Computed values

| formula | symmetry | case | functional | remark | result |
|---|---|---|---|---|---|
| Zr2PbO2 | I4/mmm | neutral Zr-on-Pb antisite, 25-atom cell | GGA-PBEsol | doubtful: the average over energy may be far from the value at the Fermi level itself, and can even change the other way | mean density of states in a window of roughly ±0.4 eV centred on EF 0.490 states/eV per atom |
| tetragonal BaF5IPb2(100) slab | No. 129 | d_slab = 12.0 Å | GGA-PBEsol | - | mean nearest-neighbour distance 2.451 Å; slab thickness between the outermost nuclei 11.77 Å; minimum distance between any two atoms 2.162 Å |
| monoclinic Hf2N4ScZr | No. 10 | - | r2SCAN+D3(BJ)-ATM | - | mean density of states in a window of roughly ±0.4 eV centred on EF 0.279 states/eV per atom |
| tetragonal GeMn2Ta | No. 123 | - | r²SCAN | - | elastic tensor component C13 162.3 GPa; elastic tensor component C33 119.8 GPa; elastic tensor component C44 144.4 GPa; max. atomic spin moment ms 0.664 μ_B; VRH Poisson's ratio 0.285 |